Simulation summary

When a W atom (in C2H5Cl3W; bonded to C and 3 Cl, and to O of the surface) of the adsorbed product of the step O-WCl4* + BEt3 → O-WEtCl3* + BEt2Cl (earlier: WCl5 binds at O-H and loses Cl as HCl) on α-cristobalite SiO2 (101) with silanol number αOH = 4.9 nm⁻² (single silanols) (coverage 0.61 per nm²) is calculated with HSE06 ΔSCF on r²SCAN+rVV10 geometries (remark: not checked against measurements; the product may have lower forms; about the mean of a spin-split line; less sure for a transition metal in a compound), the W 4f7/2 XPS peak shift in binding energy, referenced to W with 6 bonded F neighbours in WF6 vapour is -5.43 eV.
When a niobium cluster of 4 atoms on Ru(0001) precovered with a complete H layer in fcc threefold hollows (lowest form found, unreacted with the surface) is calculated with GGA-PBEsol (remark: the same calculation in r2SCAN+rVV10 missed its lab check; a larger cell may hold a lower, longer shape; rests on an intact structure that is metastable against reacting with the surface), the per-atom dissociation energy of the supported cluster into isolated adatoms is 0.07 eV, the energy to remove one atom from the cluster as an isolated adatom is 0.26 eV, the ΔE per atom relative to bulk metal is 1.54 eV and the binding energy relative to separate adsorbed clusters of 2 and 2 atoms (positive if bound) is 1.09 eV.
We ran HISS on As on Se's site in zinc-blende ZnSe (F-43m) (net spin 0 μB at charge +1 and 1 μB at charge 0) (remark: a lower electronic state was found; one vibration describes it poorly; such barriers missed their lab check, and real ones can be far lower) and found that its classical electron capture barrier at charge +1 from the configuration coordinate diagram is 0.00 eV and its classical hole capture barrier at charge 0 from the configuration coordinate diagram is 0.17 eV.
We ran PBEsol on rescaled r²SCAN geometries on a freestanding 0.73-nm-thick (001)-oriented thin film of hafnium disilicide (Cmcm) (4 atomic layers) (remark: this method missed its lab check on elements' work functions) and found that its electron work function is 4.41 eV.
When β-Ga2O3 (C2/m) with V on 1.67% of the Ga sites (6.3×10²⁰ cm⁻³) (periodic array of neutral dopants, site beside 6 O, at the undoped r2SCAN lattice, no spin-orbit coupling) is calculated with LAK on r²SCAN geometries (remark: not checked against measurements), the fraction of the conduction band edge state on vanadium is 0.6 % and the exchange splitting of the conduction band minimum (minority minus majority spin) is 0.006 eV.
When the reaction Rh(EtCp)(cod)* → Rh(cyclo[CH2CH2CHCHCH2CHCHCH])(EtCp)* + H* on Rh(211) (cod: 1,5-cyclooctadiene) is calculated with RPBE//rev-vdW-DF2, the ETS − E(gas-phase reactant) is 0.81 eV.
We ran r²SCAN+rVV10 on an unsupported 6-cation-layer HfO2 (110) slab cleaved from the tetragonal P42/nmc phase (indexed on a 3.6 × 3.6 × 5.2 Å cell, with 2 NH3 taken up on each face per 26 Å² cell) (remark: not checked against measurements; it may have no barrier to the lower form; the bare film was held to its symmetry; sensitive to the arrangement of H; only metastable) and found that its ionisation energy change ΔIE from the bare film (bulk band-edge reference, two-face average) is -2.77 eV.
When a polar Pca2_1 Hf0.5Zr0.5O2(001) slab between the O faces of two IrO2(100) electrodes shorted together (8 cation planes thick, ordered alloy, rutile IrO2 strained to fit the film, abrupt single-domain model, polarization counted from cubic fluorite, with 1/2 O added and 1/2 H added for each outermost cation at its top interface, polarized toward the top interface, planes counted from the interface that the polarization points away from) is calculated with r²SCAN+rVV10 (remark: not checked against measurements), the out-of-plane polar off-centering of cations relative to anions in cation plane 2 is 0.26 Å, the out-of-plane polar off-centering of cations relative to anions in cation plane 3 is 0.29 Å, the out-of-plane polar off-centering of cations relative to anions in cation plane 4 is 0.29 Å, the out-of-plane polar off-centering of cations relative to anions in cation plane 5 is 0.30 Å, the out-of-plane polar off-centering of cations relative to anions in cation plane 6 is 0.31 Å and the out-of-plane polar off-centering of cations relative to anions in cation plane 7 is 0.30 Å.
When one HF molecule in amorphous SiOₓ with x = 1.5 (modelled as Si44O66) is calculated with transition-state theory on rev-vdW-DF2 on r²SCAN+rVV10 geometries (remark: not checked against measurements; the glass is a bond-switching model; may hold only below about 10^2 Pa; uncertain by an order of magnitude or more; a real film may be far more permeable; in some cells a lower path may be missing), the base-10 logarithm of the dilute-gas permeability P in mol/(m s Pa) at 25 °C, median across 5 cells is -19.7.
When interstitial O in amorphous In-Ga oxide (In:Ga = 1:1) (at a site where it rests at charge 0 as a peroxide ion, with O bonded to Ga at 2.00 Å, In at 2.16 Å, and O bonded to In at 2.22 Å, In at 2.34 Å, In at 2.53 Å, Fermi level at the conduction band minimum, against ½O2) is calculated with HSE (remark: a learned potential made the glass; not checked against measurements, and a related check on crystals missed; one site in one model; includes a lasting rearrangement of the glass), the E_f (q = -2) is -1.36 eV.
When titanium on the aluminum sublattice at a threading mixed dislocation with b = 1/3⟨11-23⟩ in aluminum nitride (P63mc) (Burgers vector 1/3⟨11-23⟩, line along [0001], glide plane (1-100), lowest core structure found, one defect per 10.0 Å of line) is calculated with r²SCAN, the distance between titanium and its closest atom in the bulk, charge +1 is 1.91 Å and the Löwdin charge of Ti in the bulk, charge state +1 is 1.33 e.
We ran HSE on a Cr atom occupying an In lattice site (Cr_{In}) in InAl3P4 (indium aluminum phosphide) (P-43m) (an ordered alloy) (remark: a charge may not be stable; this method missed its lab check) and found that its minimum stable charge q_min is -2 e.
We ran HSE on oxygen interstitial close to the amorphous HfO2/amorphous In3GaZn2O8 interface (1.0 Å into the amorphous HfO2 from interface 1, bonded to 2 Hf + 1 O + 1 Zn at charge +2, bonded to 1 Hf + 1 In + 1 Zn at charge -2) (remark: one site in one model; a metastable level; this method missed its lab check) and found that its (-1/-2) charge transition level above the a-HfO2 VBM is 1.64 eV and its (-1/-2) charge transition level below the CBM of amorphous HfO2 is 3.91 eV.
When the reaction S-H* + SiH3(NiPr2) → S-SiH3* + HNiPr2 (first ligand exchange) on Ge(100)-(2×1), with one SH and one H on each dimer, and every SH on the same side of the row (1.28 nm² cell) is calculated with rev-vdW-DF2//r²SCAN+rVV10 (remark: r2SCAN+rVV10 missed its lab check on barriers), the activation energy from the adsorbed state is 0.30 eV, the ΔE‡ measured from the infinitely separated reactants is -0.19 eV, the reverse barrier from the adsorbed products is 0.66 eV and the energetic span δE, max(Ej − Ei) with state j after state i, desorption included is 0.39 eV.
We ran transition-state theory on r²SCAN+rVV10 on the reaction Sr-O + NH3 → Sr-NH2 + H-O of one molecule with one Sr-O bond in amorphous SrTiO3 (at one 2.5 Å bond picked as typical, with the attacked Sr bonded to 8 O, and the leaving O to 1 Ti and 4 Sr at angles of 87°, 95°, 104° and 105° to the bond) (remark: not checked against measurements; a learned potential made the glass; other bonds change too; includes the molecule's move from another atom, where it may react more easily; the attacked bond doesn't fully break; no tunnelling or back reaction) and found that its log₁₀ A (pre-exponential factor A in s⁻¹, with zero-point correction, 25 °C) is 15.8, its log₁₀ A (pre-exponential factor A in s⁻¹, with zero-point correction, 400 °C) is 14.5 and its log₁₀ A (pre-exponential factor A in s⁻¹, with zero-point correction, 900 °C) is 14.2.
We ran r²SCAN on a Ga atom (bonded to 5 O; 3.19 Å from the defect) at interstitial H (charge -1; as a hydroxyl; nearest metals Ga at 2.4 Å, In at 2.8 Å, In at 3.0 Å, In at 3.2 Å and Ga at 3.2 Å) in amorphous In-Ga-Zn oxide (In:Ga:Zn = 3:2:1) (remark: not checked against measurements; a learned potential made the glass; it may ionize in a larger cell; metals trap two of the electrons, and in HSE06 such forms are almost never as stable as charge +1; includes a lasting rearrangement of the glass; without the cell's charged background, about 0.2 eV higher per unit of positive charge; with the core hole its sign may differ) and found that its ΔEB(Ga 1s, initial state) with respect to the pristine-film Ga average is -0.10 eV and its ΔEB(Ga 1s, initial state) with respect to the same site in the defect-free cell is -0.12 eV.